When a (001)-oriented surface of Co4Sn6Y in I-42m (t_film = 9.3 Å) is calculated with LDA (remark: doubtful: it includes the strain energy of another functional's geometry), the surface formation energy is 1.29 J m-2.
We ran HSE on In2PtZr in P4/mmm and found that its density of electronic states g(E) within roughly 0.4 eV on either side of the Fermi level is 0.352 states/eV per atom.
We ran MACE-MPA-0 (machine-learned potential) on AlGaO2Sr6 in Fm-3m and found that its ΔEf is -1.24 eV per atom.
We ran LDA on CSiTi3 in Cmcm and found that its density of electronic states g(E) within roughly 0.4 eV on either side of the Fermi level is 0.619 states/eV per atom.
We ran OFR2 on Hf2PdCu2 in P4/mbm (remark: doubtful: it includes the strain energy of another functional's geometry) and found that its ΔEf is -0.33 eV per atom.
When Cl2F4Rb2W in C2/m is calculated with r²SCAN, the V/N is 21.4 Å^3/atom.
We ran GGA-PBEsol on a (110)-oriented surface of Cu2PdTi2 in P4/nmm (t_film = 4.5 Å) and found that its density of electronic states g(E) within roughly 0.2 eV on either side of the Fermi level is 0.828 states/eV per atom.
When a (100)-oriented surface of RhSi2Ti2 in P4/mbm (t_film = 9.1 Å) is calculated with optB86b-vdW, the density of electronic states g(E) within roughly 0.2 eV on either side of the Fermi level is 0.614 states/eV per atom.
When a (110)-oriented surface of Au2Ga4Sr3 in C2/m (t_film = 8.3 Å) is calculated with HSE (remark: doubtful: it includes the strain energy of another functional's geometry), the surface formation energy is 0.79 J m-2.
We ran r²SCAN on a (100)-oriented surface of AlCu2Se2Te in Cmc2_1 (t_film = 17.7 Å) and found that its surface formation energy is 0.34 J m-2.
When La5Lu3O28Si8 in P1 is calculated with SG4, the average high-frequency dielectric constant is 3.590 and the orientationally averaged refractive index in the long-wavelength limit is 1.895.
When a (001)-oriented surface of pyrite-type O2Pb (t_film = 8.1 Å) is calculated with GGA-PBEsol, the E_vac − E_VBM is 7.46 eV.
We ran r²SCAN on AlIn3La4Se8 in Cm and found that its electron effective mass is 0.87 m_e.
When a (110)-oriented surface of IrV3 in Fm-3m (t_film = 4.2 Å) is calculated with HSE, the E_vac − EF is 4.73 eV.
We ran r2SCAN+rVV10 on the (11-20) surface of TiCoSn in P63/mmc (8.8 Å film) and found that its surface formation energy is 1.86 J m-2.
When Hf3S4Te2 in P-3m1 is calculated with HSE06+D3(BJ), the density of electronic states g(E) within roughly 0.4 eV on either side of the Fermi level is 0.143 states/eV per atom.